DFT results

| crystal | space group | case | theory | remark | result | expt. |
|---|---|---|---|---|---|---|
| ScVGe2 (scandium vanadium germanide) | Pmn21, no. 31 | (100) surface, 5.6 Å thin film | GGA-PBE | - | average nearest-neighbor distance 2.571 angstrom; film thickness t from the outermost nuclear positions 4.185 angstrom; shortest interatomic distance d_min 2.474 angstrom | - |
| Sb2Ga2Se4TeS | Pm, no. 6 | - | LDA | - | N(E) within ~0.4 eV of E_F 0.251 states/eV per atom | - |
| Cr2ICl2Br3 | - | 2D sheet | GGA-PBE | - | computed bandgap 1.46 eV | - |
| ordered Mg0.8Zn0.2S(100) | C2/m, no. 12 | 21.2 Å thin film | GGA-PBE | - | EA 3.68 eV | - |
| SnSi2CGe2(010) | Cm, no. 8 | 7.4 Å thin film | LDA | - | EA 4.45 eV | - |
| 2H-WSSe | P63mc | sheet, 3 layers | MACE-MPA-0+D3(BJ) (machine-learned potential) | - | cleaving energy 0.54 J/m² | - |
| TaSi3C2Ge2 | Cm, no. 8 | - | GGA-PBE | - | N(E) within ~0.4 eV of E_F 0.250 states/eV per atom | - |
| VMnSi4 (vanadium manganese silicide) | C2/m, no. 12 | (100) surface, 15.1 Å thin film | GGA-PBEsol | doubtful | average nearest-neighbor distance 2.438 angstrom; film thickness t from the outermost nuclear positions 13.92 angstrom; shortest interatomic distance d_min 2.330 angstrom | - |
| MgCd2Zn2Te5 (magnesium cadmium zinc telluride) | Imm2, no. 44 | (010) surface, 6.7 Å thin film | PBE+D3 | - | EA 3.26 eV | - |
| orthorhombic perovskite LaGaO3(001) | - | 8.3 Å thin film | PBE+D3 | - | EA 3.34 eV | - |
| 4H-SnS2 | P63mc | sheet, 2 layers | PBE+D3 | - | ionization potential (IP) 7.03 eV | SnS2 (P-3m1): ionisation energy = 6.44 eV (single crystal, 300 K, slight surface contamination, possible band bending, XPS) |
| Fe-Co compound FeCo3 | Pm-3m, no. 221 | - | r²SCAN | - | volume per atom 11.0 Å3/atom | - |